{"compound": "LaAgSb₂ (lanthanum silver antimonide)", "space_group": "P4/nmm", "method": "r2SCAN+rVV10", "rms displacement along one axis at 298 K (La) [Å]": 0.083, "rms displacement along one axis at 298 K (Ag) [Å]": 0.114, "rms displacement along one axis at 298 K (Sb) [Å]": 0.093}
{"compound": "Ga7AlSb8", "space_group": "F-43m", "method": "r2SCAN+rVV10 and r2SCAN", "electron Frohlich coupling": 0.021, "electron polaron binding [meV]": 0.62, "electron polaron mass [m_e]": 0.037, "hole Frohlich coupling": 0.058, "hole polaron binding [meV]": 1.7, "hole polaron mass [m_e]": 0.31}